Calculated properties

According to optB86b-vdW on r2SCAN geometries, Mo solute in AlRh (Pm-3m, No. 221) (chemical potentials bounded by the elemental phases or spontaneous vacancy formation, competing compounds not considered) (remark: the same calculation in r2SCAN missed its lab check) has a Rh-rich equilibrium activation enthalpy of diffusion via V_Rh, with its most stable site as the zero of energy of 5.50 eV, an equilibrium Ea for Al-vacancy-assisted diffusion from the ground-state site, Rh-rich of 2.85 eV, an equilibrium Ea for Rh-vacancy-assisted diffusion from the ground-state site, Al-rich of 3.40 eV and an Al-rich equilibrium activation enthalpy of diffusion via V_Al, with its most stable site as the zero of energy of 7.68 eV. At the r2SCAN level, dissolved Ir in RhSi (Pnma) (rich limits set by the pure elements or spontaneous vacancies, ignoring other compounds) (remark: this method missed its lab check) shows a Rh-rich equilibrium activation enthalpy of diffusion via V_Rh, with its most stable site as the zero of energy of 5.88 eV and an equilibrium Ea for Rh-vacancy-assisted diffusion from the ground-state site, Si-rich of 4.19 eV.